* reaction Al(EtCp)(CH3)* → Al(EtCp)* + CH3* on Al/Ru-terminated RuAl(110): harmonic transition-state theory on r²SCAN+rVV10//rev-vdW-DF2 (remark: the same calculation in rev-vdW-DF2 missed its lab check on barriers; an adsorbate's ring lies on the surface, and has nearly left its metal; the slab's lower magnetic state isn't used) log10(k1/s⁻¹), forward step, T = 200 °C 6.1, log10(k1/s⁻¹), forward step, T = 300 °C 7.1, log10(k1/s⁻¹), forward step, T = 400 °C 7.8
* reaction MoO2(acac)2* → MoO2(CH3C(O)CHC(CH2)O)(acac)* + H* on Mo(321) precovered with 1.2 acac per nm², 1.67 nm² cell, acac: acetylacetonate: harmonic transition-state theory on rev-vdW-DF2 (remark: this method missed its lab check on clean surfaces' barriers; may be too fast, as any rise to the separated fragments isn't counted) log10(k1/s⁻¹), forward step, T = 200 °C 3.9, log10(k1/s⁻¹), forward step, T = 300 °C 5.5, log10(k1/s⁻¹), forward step, T = 400 °C 6.6, log10 γ (reaction probability per gas-phase collision with the surface, no blocking by the layer, 300 °C) 0.0
* Ru(dmbd)(CO)3* → Ru(CH3C(CH)C(CH2)CH3)(CO)3* + H* on Ru(10-15) with 5.9 CO nm⁻² preadsorbed, 1.69 nm² cell, dmbd: 2,3-dimethylbutadiene: harmonic transition-state theory on r²SCAN+rVV10//rev-vdW-DF2 (remark: the same calculation in rev-vdW-DF2 missed its lab check on clean surfaces' barriers; may be too fast, as any rise to the separated fragments isn't counted) log10(k1/s⁻¹), forward step, T = 200 °C 6.4, log10(k1/s⁻¹), forward step, T = 300 °C 7.7, log10(k1/s⁻¹), forward step, T = 400 °C 8.6
* reaction C2* → 2 C* on Al-terminated D023-ZrAl3(110): harmonic transition-state theory on rev-vdW-DF2 (remark: this method missed its lab check on barriers) log10(k1/s⁻¹), forward step, T = 200 °C -3.4, log10(k1/s⁻¹), forward step, T = 300 °C -0.6, log10(k1/s⁻¹), forward step, T = 400 °C 1.4, common logarithm of the rate constant of the back reaction in s⁻¹ per site, at 300 °C and unit coverages 1.9
* the reaction Ir(cyclo[CCH2CH2CHCHCH2CH2CH])(Cp)* → Ir(Cp)* + cyclo[CCH2CH2CHCHCH2CH2CH]* on Ir(111): harmonic transition-state theory on RPBE//rev-vdW-DF2 (remark: an adsorbate's ring lies on the surface, and has nearly left its metal; no saddle was found on the path) log10(k1/s⁻¹), forward step, T = 200 °C 1.5, log10(k1/s⁻¹), forward step, T = 300 °C 3.8, log10(k1/s⁻¹), forward step, T = 400 °C 5.5
* surface reaction H2(a) → 2 H(a) on rhodium (111) precovered with 2.5 MeCp per square nanometre, in-plane cell area 1.57 nm²: harmonic transition-state theory on optB88-vdW//rev-vdW-DF2 (remark: the same calculation in rev-vdW-DF2 missed its lab check on clean surfaces' barriers; an adsorbed state may be short-lived; only a state on top of the layer, and a chemisorbed one may have been missed; it may split as it lands; no saddle, as the path falls straight to the products) log10(k1/s⁻¹), forward step, T = 200 °C 9.1, log10(k1/s⁻¹), forward step, T = 300 °C 9.3, log10(k1/s⁻¹), forward step, T = 400 °C 9.4
* reaction Co(acac)3* → Co(acac)2* + acac* on Si-terminated CoSi2(111) precovered with 2.0 acac per nm², 1.49 nm² cell, acac: acetylacetonate: harmonic transition-state theory on rev-vdW-DF2 (remark: this method missed its lab check on clean surfaces' barriers; the surface itself rearranges; a lower path may have been missed; DFT didn't follow the whole path; may be too fast, as any rise to the separated fragments isn't counted) log10(k1/s⁻¹), forward step, T = 200 °C -6.0, log10(k1/s⁻¹), forward step, T = 300 °C -3.2, log10(k1/s⁻¹), forward step, T = 400 °C -1.2, log10 γ (reaction probability per gas-phase collision with the surface, no blocking by the layer, 300 °C) -14.6
* CH3CH(CH3)NH* → CH3CH(CH3)N* + H* on Al/Cu-terminated θ-CuAl2(101): harmonic transition-state theory on rev-vdW-DF2 (remark: this method missed its lab check on barriers) log10(k1/s⁻¹), forward step, T = 200 °C 0.6, log10(k1/s⁻¹), forward step, T = 300 °C 2.8, log10(k1/s⁻¹), forward step, T = 400 °C 4.3, common logarithm of the rate constant of the back reaction in s⁻¹ per site, at 300 °C and unit coverages 1.5
* the reaction SiH3N(CH3)2* → N(CH3)2* + SiH3* on Si-terminated C54-TiSi2(111) precovered with 1.7 C6H6 per nm², 1.82 nm² cell: harmonic transition-state theory on RPBE//rev-vdW-DF2 (remark: the barrier may be too high, as the path starts above the reactants' lowest state; may be too fast, as any rise to the separated fragments isn't counted) log10(k1/s⁻¹), forward step, T = 200 °C 8.9, log10(k1/s⁻¹), forward step, T = 300 °C 9.6, log10(k1/s⁻¹), forward step, T = 400 °C 10.0
* bond scission of adsorbed CH2C(CH)CH2 that gives CH2CCH* and CH2* on the Al-terminated (10-11) surface of Ni2Al3: harmonic transition-state theory on rev-vdW-DF2 (remark: this method missed its lab check on barriers) log10(k1/s⁻¹), forward step, T = 200 °C -3.9, log10(k1/s⁻¹), forward step, T = 300 °C -0.9, log10(k1/s⁻¹), forward step, T = 400 °C 1.2, common logarithm of the rate constant of the back reaction in s⁻¹ per site, at 300 °C and unit coverages -2.1
* surface decomposition of MoOCl3* to MoCl3* + O* on the Si termination of Mo5Si3(110): harmonic transition-state theory on RPBE//rev-vdW-DF2 (remark: a bond is so stretched that an adsorbate may be little more than its pieces; the barrier may be far too high, as the path may not begin at the reactant's lowest pose) log10(k1/s⁻¹), forward step, T = 200 °C 5.3, log10(k1/s⁻¹), forward step, T = 300 °C 6.6, log10(k1/s⁻¹), forward step, T = 400 °C 7.6